Formula & Space group & Case & Method & E$_{vac}$ − E$_{CBM}$ [eV] \\
\hline
(0 1 0)-oriented Hf1 In2 O7 Si1 surface & Cm & 8.8 Å slab & HISS & 3.43 \\
(11-20)-oriented Hg1 Pb1 Sr1 surface & P6$_{3}$mc & 10.0 Å slab & r²SCAN & 3.26 \\
(0 1 0)-oriented As1 Cd1 Na1 surface & Pnma & 8.9 Å slab & MVS & 3.10 \\
(1 0 0)-oriented Mg1 Nb2 S4 surface & Pnnm & 5.7 Å slab & r²SCAN & 3.70 \\